formula, symmetry, system, method, remark, result
a-InGaZnO (In:Ga:Zn = 2:1:2), -, "O atom (bonded to 1 In and 3 Zn; 2.78 Å from the defect) at an O vacancy holding one H (charge +1; as H on metal; the missing O was bonded to 1 Ga and 3 Zn; nearest metals Zn at 2.0 Å, Zn at 2.2 Å, Ga at 2.3 Å, Zn at 2.7 Å and Zn at 3.3 Å)", HSE06 on r2SCAN geometries, "such values missed their lab check; a learned potential made the glass; the sign means little, as η is near 1", quadrupole coupling C_Q of ¹⁷O -3.09 MHz
atomic H adsorbed on Al/Rh-terminated RhAl(110) precovered with 8.9 O per nm², -, 1.01 nm² cell, rev-vdW-DF2, the surface itself rearranges; may include a further rebuilding of the surface, net Bader charge on the adsorbate -0.38 e; work function change on adsorption -0.06 eV; highest harmonic wavenumber of the adsorbate 1202 cm-1
amorphous InGaZnO4 of low density (5.53 g/cm³), -, "O atom (bonded to 1 In, 1 Ga and 1 Zn; 3.48 Å from the defect) at two interstitial H from a split H2 (charge 0; as one H on metal and a hydroxyl; the metals nearest to either H are Zn at 1.7 Å, Zn at 1.7 Å, Zn at 2.3 Å, Ga at 2.4 Å and Ga at 2.6 Å)", r2SCAN, such values missed their lab check; a learned potential made the glass, quadrupole coupling C_Q of ¹⁷O 5.60 MHz; field-gradient asymmetry η 0.44
bare rutile GeO2(110), -, "ordered monolayer of C6H6O (R-OH → RO* + H*, R = phenyl, H* on a surface anion), 4.2 molecules per nm², 3 per cell", rev-vdW-DF2, "sensitive to the slab's thickness; protons moved, so the layer isn't quite the equation's product", mean number of bonds to the surface 1 per molecule; mean bond length from the molecule's O to the surface's Ge 1.99 Å
bare β-Ga2O3(010), -, "surface Ga atom (bonded to 4 O; level with the adsorbate-free surface's top heavy atom; one of 2 alike) beside intact adsorbed HCOOH, coverage 0.73 per nm²", PBEsol ΔSCF on r2SCAN+rVV10 geometries, "its lab check passed, but had no case like this; the surface is metastable, as it has a lower form; at best metastable, as a reacted form is lower; a bond of the surface opens", core-level Ga 2p3/2 binding-energy shift (relative to the substrate's own line) 0.11 eV
CH₃C(CH₃)NCCH₃* → CH₃C(CH₃)N* + CH₃C* on Al-terminated NiAl(100), -, -, harmonic transition-state theory on optB88-vdW//rev-vdW-DF2, the same calculation in rev-vdW-DF2 missed its lab check on barriers; a structure isn't fully relaxed, "log10 of the forward rate constant in s⁻¹ (200 °C) 7.1; log10 of the forward rate constant in s⁻¹ (300 °C) 8.4; log10 of the forward rate constant in s⁻¹ (400 °C) 9.4; log10 of the backward rate constant in s⁻¹ (300 °C, per site at unit coverages) -3.4"
(101)-oriented alpha-cristobalite SiO₂ with 4.9 Q3 Si-OH surface sites per nm², -, "band of the O-H stretch of weakly hydrogen-bonded OH bonded to Si (2 modes per cell) at the reacting site before the step O-HfCl3* + H2O2 → O-HfCl2(OOH)* + HCl (earlier: HfCl4 binds at O-H and loses Cl as HCl), A_cell = 1.6 nm²", rev-vdW-DF2, such values missed their lab check in r2SCAN+rVV10, harmonic wavenumber (intensity-weighted mean) 3644 cm-1
HF₂⁻ attack on an AlF₂(H₂O)-OAl(OH)₂(H₂O) cluster representing Al₂O₃ with Al–O bond rupture in aqueous medium, -, "3 extra explicit H2O, [etchant] = 1 M, incoming ligand coordinates to the metal first", ωB97M-V/SMD//B3LYP-D4, "this method missed its lab check; includes the metal's uptake of water; the metal may hold too few waters; forms with a further bridge, which can be much lower, were left out", "Gibbs energy of the reactant complex relative to the separated reactants (25 °C) -37.8 kJ/mol; Gibbs energy of the first transition state relative to the separated reactants (Al-F forms and 2 H transfers, 25 °C) -7.7 kJ/mol; Gibbs energy of the second intermediate relative to the separated reactants (with the bond whole and a new group other than water on the metal, 25 °C) -78.2 kJ/mol"
CH₃ on the Al/Sc-terminated (111) surface of Al₃Sc at an initial I coverage of 5.2 atoms nm⁻², -, lateral cell area: 1.16 nm², RPBE//rev-vdW-DF2, the same calculation in rev-vdW-DF2 missed its lab check on clean surfaces, adsorption energy (negative if bound) -1.24 eV; change in adsorption energy from the clean surface (positive if weaker) 0.42 eV
rutile MgF₂, P4₂/mnm, carbon dopant on a magnesium site (C_Mg), r2SCAN, -, Bader charge of the C atom (defect charge +2) 2.63 e; Bader charge of the C atom (defect charge +1) 1.98 e; Bader charge of the C atom (defect charge 0) 1.09 e; Bader charge of the C atom (defect charge -1) 0.61 e; Bader charge of the C atom (defect charge -2) -0.14 e
Ir(C₂H₄)/Ir(100), -, -, r2SCAN+rVV10//rev-vdW-DF2, the same calculation in rev-vdW-DF2 missed its lab check, "formation energy (against Ir(s), CH4(g) and H2(g)) 1.32 eV"
HfZrO4, Pc, "S on O's site, on the O site with 2 Hf + 2 Zr neighbours at a mean 2.19 Å, net spin 0 μB at charge +6 and 1 μB at charge +5", HSE06, "it has rearranged away from the named sites; one charge is never the lowest (negative U); an unsure charge correction; the carrier changes its orbital on the way; a lower structure may be missing; the host also self-traps holes; such barriers missed their lab check, and real ones can be far lower", classical capture barrier from the configuration-coordinate curves (hole capture at charge +5) 0.05 eV; Marcus capture barrier (hole capture at charge +5) 0.13 eV
a-InGaZnO (In:Ga:Zn = 3:1:1), -, "In atom (neighbours O at 2.08, 2.12, 2.14, 2.15 and 2.22 Å; nearest metal Zn at 3.27 Å; 2.44 Å from the defect) at an O vacancy (charge +2; the missing O was bonded to 3 In; nearest metals In at 2.4 Å, In at 2.5 Å, In at 3.0 Å, Zn at 3.1 Å and In at 3.2 Å)", r2SCAN, "not checked against measurements; a learned potential made the glass; without the cell's charged background, about 0.2 eV higher per unit of positive charge; with the core hole its sign may differ", initial-state In 1s binding-energy shift (relative to its element's mean in the defect-free film) 0.39 eV; initial-state In 1s binding-energy shift (relative to the same atom without the defect) 0.55 eV
excess carbon atom in a-Ir₄₅Ta₅₅, -, "without quantum tunnelling, averaged across cells", RPBE + harmonic transition-state theory on rescaled r2SCAN geometries and vibrations, not checked against measurements; for H in metallic glasses such barriers are mostly above the measured ones; a learned potential made the glass; may be off by several orders of magnitude, log10 of the diffusivity in m²/s (25 °C) -50.6; log10 of the diffusivity in m²/s (100 °C) -41.7; log10 of the diffusivity in m²/s (400 °C) -26.0
originally bare (010) face of alpha-MoO₃ after uptake of 5.4 HBr molecules per square nanometer, -, A = 1.29 nm² per surface cell, r2SCAN+rVV10, "a rebuilt layer, which a real surface needn't reach; from a provisional projection; the slab may be too thin", mean ICOHP of the intact back bonds to O before the modification (lifted surface Mo bonded to 1 Br of the added atoms) -5.81 eV; mean ICOHP of the intact back bonds to O after the modification (lifted surface Mo bonded to 1 Br of the added atoms) -7.42 eV
"OH-containing amorphous SiO₂ (OH/Si molar ratio 1/6, cell composition Si₃₆O₇₅H₆)", -, "reaction Si-OH + CH3OH → Si-OCH3 + H2O of one molecule with one Si-OH bond, for cleavage of one typical Si–O bond of length 1.61 Å, Si center bound to 4 O, departing O bound to 1 H and 1 Si, Si–O–H angle 127°", r2SCAN+rVV10, this method missed its lab check on reaction energies; the glass is a bond-switching model, "free energy of reaction (each gas at 1 bar, with the by-product removed to the gas, 25 °C) 0.25 eV; free energy of reaction (each gas at 1 bar, with the by-product removed to the gas, 400 °C) 0.32 eV; free energy of reaction (each gas at 1 bar, with the by-product removed to the gas, 900 °C) 0.42 eV"